Calculated properties

crystal, space group, case, method, remark, result
Cs₂Cu₂Cd₂SeS₃, Cm, -, PBEsol, -, electron band mass 0.33 m0
CuSiO₃, Pmma, "carbon substituting for oxygen (C_{O}) (2-fold site), 1/24 substitution", PBEsol, not the ground state; doubtful: it includes the strain energy of another functional's geometry, energy of substitution 7.0 eV
SrRuNiSi₂, I-4m2, "palladium substituting for nickel (Pd_{Ni}), 1/5 substitution", r2SCAN, -, energy of substitution -0.5 eV
Rb₂SiH₅F, I4mm, -, PET-MAD-S 1.6+D3(BJ) (machine-learned potential), -, cell volume per atom 15 Å3/atom
Nb6VPt, I4/mmm, "neutral Pt vacancy, 32-atom cell", HSE06, -, average DOS within approximately ±0.4 eV of the Fermi level 0.792 states/eV per atom
MoAl₄, Cm, "nickel substituting for aluminum (Ni_{Al}) (site 2 of 7), 1/24 substitution", GAM, doubtful: it includes the strain energy of another functional's geometry, energy of substitution 1.2 eV
Ir₂AuZn₄, Cmmm, "aluminum substituting for zinc (Al_{Zn}) (11-fold site), 1/16 substitution", PBEsol, -, average DOS within approximately ±0.4 eV of the Fermi level 0.279 states/eV per atom
RbHgBiBr₆, P312, -, HSE06, -, computed largest energy gap near the Fermi level 3.495 eV; computed HOMO-LUMO gap 3.495 eV
LaNiO3, R-3c, "(11-20) surface, 8.1 Å film", AM05, doubtful: it includes the strain energy of another functional's geometry, surface energy γ 1.3 J/m^2
Co3RhAs4S4, R3, -, HLE17, -, lowest photon energy hν with α ≥ 10 μm⁻¹ 1.298 eV; reflectance (589 nm) 53.20 %; optical constant n at 589 nm 4.506; imaginary part of the refractive index at 589 nm 2.863; optical constant n at 193 nm 1.222; imaginary part of the refractive index at 193 nm 1.964
Si₂GeSn, Pmm2, "neutral silicon vacancy (V_{Si}) (next to 2 Ge and 2 Si), 32-atom supercell at +1.5% (001) epitaxial strain, {001} in tetragonal indexing", SCAN, -, computed HOMO-LUMO gap 0.000 eV
Hf3SnO8, C2/m, "neutral O vacancy (site 2 of 3), 36-atom cell", HSE12, -, computed largest energy gap near the Fermi level 3.576 eV; computed HOMO-LUMO gap 3.576 eV
CaPt₃B, P-31m, "neutral calcium self-interstitial (Caᵢ), 30-atom supercell, referenced to the pure elements", PBEsol, -, defect formation enthalpy ΔH_f 4.3 eV
HfTa₂Al₂, P4/mbm, -, r2SCAN, -, formation energy from the elements -0.3 eV per atom
MgZnGa(001) surface, C2/m, 14.8 Å thick layer, r2SCAN, -, mean NN distance 2.628 Å; slab thickness between the outermost nuclei 12.97 Å; shortest nearest-neighbor distance 2.486 Å
Sc₂In₃GaN₆, C2/m, -, r2SCAN, -, lattice parameter a 10.11 Å; unit-cell edge length b 4.557 Å; c-axis lattice parameter 6.433 Å
TlFeS₂, C2/m, "neutral sulfur vacancy (V_{S}) (site 1 of 2), cell size N_atoms = 32", r2SCAN+rVV10, "doubtful: the cells may be in different spin or electronic states, so their differences needn't come from the stated change", average DOS within approximately ±0.4 eV of the Fermi level 0.382 states/eV per atom
AuGaTe₂, I-42d, -, r2SCAN, -, mass density 7.214 g/cm³; mean NN distance 2.675 Å; lattice parameter a 6.256 Å; c-axis lattice parameter 12.28 Å; average nearest-neighbor distance around Ga (CN = 4) 2.658 Å
Pt5PdTe12, C2/m, -, HSE06+D3(BJ), -, computed E_gap 0.0 eV
CaMgPt₂Al, -, "slab model of the (100) surface, thickness of about 10 Å, with substitution of the outermost Al by Zn", PBEsol, doubtful, average DOS within approximately ±0.2 eV of the Fermi level 0.419 states/eV per atom
Mg₅Rh₆Bi(010) surface, Cmmm, 13.2 Å thick layer, HISS, -, average DOS within approximately ±0.2 eV of the Fermi level 0.284 states/eV per atom
CdZnSeTe, R3m, "neutral Cd interstitial, 28-atom cell, from the pure elements", PBEsol, -, defect formation enthalpy ΔH_f 1.2 eV
HfTi₃Ir₂Al₁₆, I4mm, -, PBEsol, -, average DOS within approximately ±0.4 eV of the Fermi level 0.452 states/eV per atom; Hf₂IrAl₈–Ti₂IrAl₈ mixing energy (P4/mmm endmembers as reference) 2.051 meV atom⁻¹
In2Ga2S5Se, C2, -, HSE06, -, formation energy from the elements -0.6 eV per atom